{"formula": "adsorbate-free W(110)", "case": "surface W atom (bonded to H and 10 W, and to C of the adsorbate; level with the adsorbate-free surface's top heavy atom; one of 2 alike) beside reacted EtI (split into C2H5 (on W) and I (on W)), adsorbate coverage of 0.88 per nm²", "xc": "r2SCAN ΔSCF on r2SCAN+rVV10 geometries", "remark": "its lab check passed, but had no case like this; other products may be lower", "W 4f7/2 core-level binding energy relative to E_F (calibrated against one experimental peak) [eV]": 31.22, "tungsten 4f7/2 core-electron binding energy shift (ΔCEBE) from the same level in the substrate [eV]": -0.17, "initial-state component of the W 4f7/2 binding energy shift with respect to the substrate line [eV]": -0.02, "final-state component of the W 4f7/2 CLS (referenced to the substrate line) [eV]": -0.15}